N_O (site 1 of 2) in rhombohedral Al₃GaO₆ [R3, no. 146] (1/24 substitution) was studied in GGA-PBEsol, where its lattice constant a equals 4.847 Å, its lattice constant c equals 13.14 Å, its mean distance from the doped site to its 4 nearest neighbours equals 1.979 Å and its change in volume per atom equals 0.626 %.
Within r²SCAN, a neutral I vacancy in Sr2H3I [P-3m1] (24-atom cell, from the pure elements) is found to have a defect formation energy of 4.0 eV.